First-principles data

HgZnSe2 in I-42d, electrons; HSE06 with spin–orbit coupling; thermoelectric power at 600 K and a carrier density of 1e+18 cm⁻³ -270 uV/K; thermoelectric power at 600 K and a carrier density of 1e+19 cm⁻³ -110 uV/K
tetragonal LaAgOS in P4/nmm, conduction electrons; HSE06 with spin–orbit coupling; thermoelectric power at 600 K and a carrier density of 1e+18 cm⁻³ -459 uV/K; thermoelectric power at 600 K and a carrier density of 1e+19 cm⁻³ -265 uV/K; thermoelectric power at 600 K and a carrier density of 1e+20 cm⁻³ -103 uV/K
monoclinic Ag4P2S7 in C2/c, p-type carriers; r2SCAN with spin–orbit coupling; thermoelectric power at 600 K and a carrier density of 1e+18 cm⁻³ 679 uV/K; thermoelectric power at 600 K and a carrier density of 1e+19 cm⁻³ 481 uV/K; thermoelectric power at 600 K and a carrier density of 1e+20 cm⁻³ 283 uV/K; thermoelectric power at 600 K and a carrier density of 1e+21 cm⁻³ 95 uV/K
CaAl2Te4 in P4/nbm, electrons; HSE06 with spin–orbit coupling; thermoelectric power at 600 K and a carrier density of 1e+18 cm⁻³ -444 uV/K; thermoelectric power at 600 K and a carrier density of 1e+19 cm⁻³ -257 uV/K; thermoelectric power at 600 K and a carrier density of 1e+20 cm⁻³ -120 uV/K
tetragonal Ruddlesden-Popper Sr3Hf2O7, conduction electrons; HSE06 with spin–orbit coupling; thermoelectric power at 600 K and a carrier density of 1e+18 cm⁻³ -541 uV/K; thermoelectric power at 600 K and a carrier density of 1e+19 cm⁻³ -343 uV/K; thermoelectric power at 600 K and a carrier density of 1e+20 cm⁻³ -150 uV/K; thermoelectric power at 600 K and a carrier density of 1e+21 cm⁻³ -62 uV/K
orthorhombic K2PdS2 in Immm, conduction electrons; r2SCAN with spin–orbit coupling (remark: The undoped crystal's own electrons and holes change the coefficient by 10 μV/K or more up to 10¹⁸ per cm³ at 900 K, and the second set's often at heavier doping and lower temperature too. Those values hang on the gap, and on giving electrons and holes the same relaxation time. r2SCAN usually makes a gap too narrow. HSE06 gives these bands a gap of 2.24 eV); thermoelectric power at 600 K and a carrier density of 1e+18 cm⁻³ -702 uV/K; thermoelectric power at 600 K and a carrier density of 1e+19 cm⁻³ -504 uV/K; thermoelectric power at 600 K and a carrier density of 1e+20 cm⁻³ -306 uV/K; thermoelectric power at 600 K and a carrier density of 1e+21 cm⁻³ -115 uV/K
orthorhombic GeOF2 in Pnna, conduction electrons; HSE06 with spin–orbit coupling; thermoelectric power at 600 K and a carrier density of 1e+18 cm⁻³ -521 uV/K; thermoelectric power at 600 K and a carrier density of 1e+19 cm⁻³ -324 uV/K; thermoelectric power at 600 K and a carrier density of 1e+20 cm⁻³ -146 uV/K
monoclinic Ag2PdP2O7 in C2/c, p-type carriers; HSE06 with spin–orbit coupling; thermoelectric power at 600 K and a carrier density of 1e+18 cm⁻³ 725 uV/K; thermoelectric power at 600 K and a carrier density of 1e+19 cm⁻³ 526 uV/K; thermoelectric power at 600 K and a carrier density of 1e+20 cm⁻³ 330 uV/K; thermoelectric power at 600 K and a carrier density of 1e+21 cm⁻³ 144 uV/K
cryolite-type Na3AlH6, conduction electrons; r2SCAN with spin–orbit coupling; thermoelectric power at 600 K and a carrier density of 1e+18 cm⁻³ -479 uV/K; thermoelectric power at 600 K and a carrier density of 1e+19 cm⁻³ -284 uV/K; thermoelectric power at 600 K and a carrier density of 1e+20 cm⁻³ -116 uV/K
cubic BaSnO3 in Pm-3m, electrons; HSE06 with spin–orbit coupling; thermoelectric power at 600 K and a carrier density of 1e+18 cm⁻³ -380 uV/K; thermoelectric power at 600 K and a carrier density of 1e+19 cm⁻³ -192 uV/K; thermoelectric power at 600 K and a carrier density of 1e+20 cm⁻³ -60 uV/K
CdAl4P4Se in R3m, electrons; r2SCAN with spin–orbit coupling; thermoelectric power at 600 K and a carrier density of 1e+18 cm⁻³ -566 uV/K; thermoelectric power at 600 K and a carrier density of 1e+19 cm⁻³ -369 uV/K; thermoelectric power at 600 K and a carrier density of 1e+20 cm⁻³ -182 uV/K; thermoelectric power at 600 K and a carrier density of 1e+21 cm⁻³ -44 uV/K
rutile PtO2, p-type carriers; r2SCAN with spin–orbit coupling (remark: The undoped crystal's own electrons and holes change the coefficient by 10 μV/K or more up to 10²¹ per cm³ at 300 K, up to 10²¹ at 600 K and up to 10²¹ at 900 K, and the second set's often at heavier doping and lower temperature too. Those values, of which some even have their sign reversed, hang on the overlap, and on giving electrons and holes the same relaxation time. r2SCAN can close a real gap. HSE06 gives these bands a gap of 0.74 eV); thermoelectric power at 600 K and a carrier density of 1e+18 cm⁻³ -45 uV/K; thermoelectric power at 600 K and a carrier density of 1e+19 cm⁻³ -45 uV/K; thermoelectric power at 600 K and a carrier density of 1e+20 cm⁻³ -42 uV/K; thermoelectric power at 600 K and a carrier density of 1e+21 cm⁻³ -9 uV/K
monoclinic Ca2Mg5Si8O22F2 in C2/m, conduction electrons; HSE06 with spin–orbit coupling; thermoelectric power at 600 K and a carrier density of 1e+18 cm⁻³ -486 uV/K; thermoelectric power at 600 K and a carrier density of 1e+19 cm⁻³ -291 uV/K; thermoelectric power at 600 K and a carrier density of 1e+20 cm⁻³ -118 uV/K
orthorhombic Li2O2 in Pnma, p-type carriers; HSE06 with spin–orbit coupling; thermoelectric power at 600 K and a carrier density of 1e+18 cm⁻³ 755 uV/K; thermoelectric power at 600 K and a carrier density of 1e+19 cm⁻³ 557 uV/K; thermoelectric power at 600 K and a carrier density of 1e+20 cm⁻³ 360 uV/K; thermoelectric power at 600 K and a carrier density of 1e+21 cm⁻³ 176 uV/K
monoclinic Ti3SnO8 in P2, conduction electrons; r2SCAN with spin–orbit coupling; thermoelectric power at 600 K and a carrier density of 1e+18 cm⁻³ -678 uV/K; thermoelectric power at 600 K and a carrier density of 1e+19 cm⁻³ -480 uV/K; thermoelectric power at 600 K and a carrier density of 1e+20 cm⁻³ -287 uV/K; thermoelectric power at 600 K and a carrier density of 1e+21 cm⁻³ -126 uV/K
ScO2 in C2/m, holes; r2SCAN with spin–orbit coupling; thermoelectric power at 600 K and a carrier density of 1e+18 cm⁻³ 805 uV/K; thermoelectric power at 600 K and a carrier density of 1e+19 cm⁻³ 606 uV/K; thermoelectric power at 600 K and a carrier density of 1e+20 cm⁻³ 408 uV/K; thermoelectric power at 600 K and a carrier density of 1e+21 cm⁻³ 216 uV/K